| Formula | Case | Method | Remark | Lowest-energy charge state with the Fermi level at the Si0.75Ge0.25 valence band edge [e] | Favored charge state under n-type-limit conditions, E_F = E_C of Si0.75Ge0.25 [e] |
|---|---|---|---|---|---|
| Cu on Si's site near the interface of pseudomorphic Si0.75Ge0.25 on Si(001) | 2.0 Å into the Si from interface 1, at a site bonded to 4 Si | TASK | one site in one model; shallow levels aren't counted | 0.00 | -2 |